Computed values

| Formula | Space group | Method | Mixing energy relative to Na₅CuAs₂ and Na₅LiAs₂ in the R3̄m structure [meV per atom] |
|---|---|---|---|
| As4 Cu1 Li1 Na10 | P2/m, No. 10 | PBEsol | 1.710 |